Simulation summary

crystal & case & functional & remark & E$_t$ − E$_v$ (+2/+1), 4H-SiC [eV] & E$_t$ − E$_v$ (+1/0), 4H-SiC [eV] \\
\hline
regular C-C bond with added O near the interface of SiO2 on the polar faces of 4H-SiC (model 4) & 1.1 Å into the 4H-SiC from interface 1, the Si face, (0001), of 4H-SiC against SiO2 & HISS & one site in one model; a metastable level in HSE06; the passivant doesn't stay bonded at the defect; the defect moves or rebonds away from this site; includes a wider rearrangement of the stack; the same calculation in HSE06 missed its lab check & 1.15 & 1.23 \\